{"compound": "Ca2ZnSeS2", "space_group": "Cmc21", "method": "HSE", "theoretical band-gap energy [eV]": 3.23}
{"compound": "ordered CdSe0.875S0.125", "space_group": "F-43m", "method": "DD-r2SCANH with spin-orbit coupling", "theoretical band-gap energy [eV]": 1.76}
{"compound": "PdSe", "space_group": "P42/m", "method": "HSE", "theoretical band-gap energy [eV]": 0.26, "lab value": "band gap = 0.2 eV (B34, polycrystal, thermal gap, n-type)"}
{"compound": "Na2CN2", "space_group": "C2/m", "method": "HSE", "theoretical band-gap energy [eV]": 4.56}